TaPd₂ [Cmcm], (001)-plane biaxial strain: +1.6% by DFT (PBEsol) -> lattice constant a 8.492 Å, cell length b 4.806 Å, c lattice constant 4.622 Å, crystallographic density D_x 13.86 g cm⁻³, mean nearest-neighbour distance 2.704 Å, shortest Ta–neighbor distance in the first coordination shell 2.704 Å